Simulation summary

Within DFT (PBEsol), the polar Pca2₁ phase of HfO2 with 6.25 cat.% Sc and compensating vacancies on 1.56% of O sites ((111)-oriented film at +1% epitaxial strain, biaxial, one Hf30Sc2O63 special quasirandom structure, uniform switching in which polar layers become spacers and vice versa) (remark: not checked against measurements) is found to have an end-point energy difference of the switching path (final minus initial) at fixed dopant arrangement of 9.4 meV per formula unit and a spontaneous polarisation along c, taken as half the switched charge of 48.2 μC cm⁻².
Within DD-PBE0 on HSE06 geometries, Tc on Al's site in wurtzite AlN (space group P63mc) (charge -1, spin 5/2, about C3v symmetry, nucleus: Al with 4 N at 1.84 to 1.90 Å, 3.15 Å from the atom with the most spin, mean of 3 alike) (remark: the isotropic part lacks core polarization) is found to have an isotropic component of the aluminum-27 hyperfine interaction of 3.85 MHz and an axial part b of the aluminum-27 hyperfine interaction (A∥ = A_iso + 2b) of 0.55 MHz.
Within rev-vdW-DF2, the reaction Pt(PF3)2* → Pt(PF3)* + PF3* on Pt(111) (remark: this method missed its lab check; the barrier may be far too high, as the top wasn't joined to the reactant; no saddle, as the path falls straight to the products) is found to have a peak energy of the proposed reaction pathway with respect to the adsorbed reactant of 0.33 eV.
Within HSE06 on r2SCAN geometries, MgZnO2 (Pmc21) with 12.5% of the Mg sites occupied by Ce (2.6×10²¹ cm⁻³) (neutral dopants arranged periodically in an ordered alloy, fixed undoped r2SCAN cell, without spin-orbit interaction) (remark: not checked against measurements) is found to have a height of the Fermi level above the conduction band bottom for rigid-band doping of the pure crystal to the same free-electron density of 1.589 eV and a Fermi-level density of states N(EF) for the same number of electrons in rigid host bands of 3.3e+21 per eV per cm³.
GaSb (F-43m) with S on 3.12% of the Sb sites (5.5×10²⁰ cm⁻³) (periodic array of neutral dopants, at the undoped r2SCAN+rVV10 lattice, no spin-orbit coupling) was studied in LAK on r2SCAN geometries (remark: not checked against measurements), where its doping-induced valence band edge shift (aligned at the host cores) equals -0.083 eV, its Bloch character retained by the valence band edge equals 95 %, its atom-projected weight of S at the valence band edge EV equals 1.0 %, its shift of the conduction band minimum on doping, referenced to the host atomic cores equals -0.178 eV, its remaining spectral weight at the bottom of the conduction band equals 94 % and its proportion of the CBM wavefunction residing on S equals 2.3 %.
Within r2SCAN meta-GGA, an In atom (bonded to 5 O; to 6 O without the defect; 2.03 Å from the defect) at an O vacancy (charge 0; the missing O was bonded to 3 In and 1 Zn; nearest metals Zn at 1.6 Å, In at 2.0 Å, In at 2.0 Å, In at 2.9 Å and In at 3.1 Å) in amorphous In-Zn oxide (In:Zn = 1:1) (remark: such values missed their lab check, which had only other elements; a learned potential made the glass; the sign means little, as η is near 1) is found to have a ¹¹⁵In quadrupole coupling C_Q (eQV_zz/h) of -120 MHz and an asymmetry parameter η of the electric field gradient tensor of 0.94.
Within LAK on r2SCAN geometries, an O atom (bonded to 3 In and 1 Zn; 2.55 Å from the defect) at an O vacancy holding one H (charge +1; as H on metal; the missing O was bonded to 2 In and 2 Zn; nearest metals Zn at 1.9 Å, Zn at 1.9 Å, In at 2.1 Å, In at 2.5 Å and Zn at 3.7 Å) in non-crystalline In–Ga–Zn oxide with [In]:[Ga]:[Zn] = 3:1:1 (remark: such values missed their lab check; a learned potential made the glass) is found to have a ¹⁷O quadrupole coupling C_Q (eQV_zz/h) of 1.64 MHz.
Within DFT (PBEsol), Mo diffusion along the Σ9 (221)[1-10] symmetric tilt grain boundary in fcc Rh (remark: the same calculation in r2SCAN missed its lab check) is found to have a migration barrier of the Mo_Rh–V_Rh complex in the [1-10] direction of 1.05 eV, a migration barrier of the Mo_Rh–V_Rh complex in the [11-4] direction of 1.10 eV, a Mo interstitial(cy) migration barrier along [1-10] of 0.97 eV and a Mo interstitial(cy) migration barrier along [11-4] of 1.30 eV.
Within r2SCAN meta-GGA, a Zn atom (bonded to 4 O; 3.07 Å from the defect) at an O vacancy holding one H (charge -1; as H on metal; the missing O was bonded to 4 Zn; nearest metals Zn at 1.6 Å, Zn at 1.8 Å, Zn at 2.1 Å, Zn at 2.3 Å and Zn at 3.1 Å) in amorphous gallium-zinc oxide (1:5 Ga:Zn) (remark: not checked against measurements; a learned potential made the glass; it may ionize in a larger cell; metals trap two of the electrons, and in HSE06 such forms are almost never as stable as charge +1; without the cell's charged background, about 0.2 eV higher per unit of positive charge; with the core hole its sign may differ) is found to have an initial-state zinc 1s core-electron binding energy minus its mean value in the film without defects of 0.25 eV and a defect-induced initial-state shift in the Zn 1s binding energy of the same atom of -0.03 eV.
Within r2SCAN+rVV10//rev-vdW-DF2, SiCl2N(CH3)2* dissociation into N(CH3)2* and SiCl2* on the Co/Si-terminated CoSi2(110) surface (remark: the same calculation in rev-vdW-DF2 missed its lab check) is found to have a transition-state energy relative to the adsorbed reactant of 0.71 eV.
Within r2SCAN+rVV10, single Zr atom on S-deficient freestanding monolayer 1T-PtS2, one S atom removed from the top surface (most stable binding configuration) (remark: at its deepest site the atom has taken the place of one Pt, which it pushed off; a lower state that displaces an atom of the sheet isn't counted) is found to have a z (mid-plane of the sheet = 0) of 0.30 Å, an atoms-in-molecules (AIM) charge on Zr of 2.03 e, a Zr magnetic moment (Hirshfeld) of 0.00 μB, a net magnetic moment (spin) of 0.0 μB, a d_min(Zr–Pt) of 2.43 Å and a d_min(Zr–S) of 2.54 Å.
the bond scission of adsorbed SiHC(CH3)(NCH3)2 that gives SiC(CH3)(NCH3)2* and H* on nickel (111) was studied in rev-vdW-DF2 (remark: this method missed its lab check; the saddle is mainly another motion than the bond's breaking; further bonds break past the saddle), where its transition-state energy relative to the adsorbed reactant equals 0.09 eV.
Within ωB97M-V/C-PCM//B3LYP-D4, the wet-etch step in which aqueous OH⁻ breaks the Si-O bond of the SiO2 cluster model Si(OSiH3)F2-OSiH3 (explicit solvation by 6 further H2O, 1 mol/L etchant, second pathway other than the lowest identified, proceeding associatively) (remark: this method missed its lab check) is found to have a Gibbs free energy barrier at 25 °C (largest rise from the reactants or any preceding minimum) of 65.6 kJ mol⁻¹.
Within HSE06 hybrid DFT, a pair made of In at the Ga position and a vacant N site in gallium mononitride (GaN) (charge 0, spin 1/2, about Cs symmetry, nucleus: In with 3 N at 2.15 to 2.20 Å, part of the defect, 2.86 Å from the atom with the most spin) (remark: the isotropic part lacks core polarization) is found to have an indium-115 isotropic HFC constant of 53.9 MHz and an axial component of the ¹¹⁵In hyperfine tensor, (A∥ − a_iso)/2 of 41.9 MHz.
Within RPBE, Au hopping along the Rh/TiN coincidence interface (Rh(111) ∥ TiN(111), Ti-terminated) (lattices matched 16:13 by surface cells, in-plane rotation 13.9°, TiN lattice strained to fit by -0.4% and -0.4%) (remark: the same calculation in r2SCAN missed its lab check; an idealized interface; metastable, as the host can rebuild around the defect) is found to have a segregation energy relative to the most stable site in bulk Rh (negative = favourable) of -0.30 eV.
the aqueous cleavage of the Si-O bond of Si(OH)3-OC2H5 (a cluster model of deposited SiO2) by water (associative route in pure H₂O, 3 explicit waters in addition to the reactants) was studied in PBE0-D3(BJ)/SMD//B3LYP-D4 (remark: this method missed its lab check), where its free energy of the pre-reaction complex with respect to the isolated reactants at 25 °C equals 4.9 kJ mol⁻¹, its G_rel of the 1st TS (forming Si–O bond, 25 °C, zero at separated reactants) equals 66.9 kJ mol⁻¹, its G_rel of the 1st intermediate (adduct, T = 25 °C, referenced to separated reactants) equals 61.4 kJ mol⁻¹, its Gibbs free energy change from the separated reactants to the second intermediate, an adduct, at 25 °C equals 89.7 kJ mol⁻¹, its Gibbs free energy of the third intermediate (adduct) relative to the separated reactants at 25 °C equals 58.8 kJ mol⁻¹ and its G_rel of the product complex (25 °C, reference: infinitely separated reactants) equals 3.8 kJ mol⁻¹.
Within r2SCAN meta-GGA, H interstitial defect in the vicinity of the orthorhombic HfO2(100)/a-SiO2 interface (3.5 Å into the orthorhombic HfO2 from interface 1, bonded to 1 O at charge +1, bonded to 3 Hf at charge -1, Fermi level at the VBM of orthorhombic HfO2, against H2 molecules) (remark: one site in one model; not checked against measurements) is found to have a formation energy, charge state +1 of -1.83 eV and a formation energy, charge state -1 of 4.44 eV.
Within RPBE on r2SCAN geometries, Ge at an interstitial site in hafnium(III) nitride (HfN) (space group Fm-3m, #225) (remark: not checked against measurements; it pushes an atom of N off its site) is found to have a solution energy of Ge relative to bulk Ge of 8.19 eV.
A pair made of Li at the Mg position and Na at the Mg position in magnesium monoxide (MgO) (charge -1, spin 1/2, about Cs symmetry, nucleus: Li with 5 O at 1.98 to 2.20 Å, part of the defect, 2.42 Å from the atom with the most spin) was studied in HSE06 hybrid DFT (remark: HSE06, which gave the structure, may spread the hole too far), where its isotropic hyperfine constant a(⁷Li) equals -3.58 MHz, its ⁷Li dipolar hyperfine coupling T (A∥ = a_iso + 2T) equals 1.71 MHz, its ⁷Li quadrupolar coupling constant CQ equals -0.05 MHz and its spin-up minus spin-down electron count in the atom's Voronoi cell equals 0.000 electrons.
A C atom (bonded to H and 2 C; one of 5 alike) of intact adsorbed benzaldehyde on hydroxylated monoclinic HfO2(-111), with 2.3 terminal OH and 2.3 bridging OH per nm² (coverage 0.76 per nm²) was studied in PBEsol ΔSCF on r2SCAN+rVV10 geometries (remark: not checked against measurements), where its core-level C 1s binding-energy shift (relative to C bonded to H and 2 C in gaseous benzaldehyde, a mean over 5 such atoms) equals -0.14 eV.
Within r2SCAN meta-GGA, an In atom (bonded to 4 O; to 5 O without the defect; 2.47 Å from the defect) at an O vacancy (charge +2; the missing O was bonded to 4 In; nearest metals In at 2.0 Å, In at 2.5 Å, In at 2.9 Å, In at 3.0 Å and Zn at 3.2 Å) in amorphous indium-zinc oxide (5:1 In:Zn) (remark: not checked against measurements; a learned potential made the glass; includes a lasting rearrangement of the glass; without the cell's charged background, about 0.2 eV higher per unit of positive charge; with the core hole its sign may differ) is found to have an initial-state indium 1s core-electron binding energy minus its mean value in the film without defects of 0.36 eV and a defect-induced initial-state shift in the In 1s binding energy of the same atom of 0.36 eV.
the gas-phase protolysis Mo((CH3)3CN)2Cl2 + N2H4 → Mo((CH3)3CN)2(NH2NH)Cl + HCl was studied in transition-state theory with Eckart tunneling on ωB97M-V//ωB97X-D3(BJ) (remark: this method missed its lab check on rates), where its log10 per-collision reaction probability (HPL, 100 °C) equals -8.3, its log10 per-collision reaction probability (HPL, 200 °C) equals -7.7, its log10 per-collision reaction probability (HPL, 300 °C) equals -7.3 and its log10 per-collision reaction probability (HPL, 400 °C) equals -7.0.
An In atom (bonded to 6 O at 2.13 to 2.29 Å) in amorphous In-Ga oxide (In:Ga = 1:1) (defect-free, quenched sample 8) was studied in r2SCAN with semicore states (remark: such values missed their lab check, which had only other elements; a learned potential made the glass), where its ¹¹⁵In quadrupole coupling C_Q (eQV_zz/h) equals 159 MHz.
Within HSE06 hybrid DFT, wurtzite-type Zn0.67Mg0.33O containing Ga at 8.33% of cation sites and charge-balancing cation vacancies at 4.17% of cation sites (relaxed lattice parameters and positions (zero stress), one Zn26Mg16Ga4O48 SQS, no configurational averaging) (remark: not checked against measurements) is found to have a piezoelectric coupling coefficient kt^2 of 16.6 %.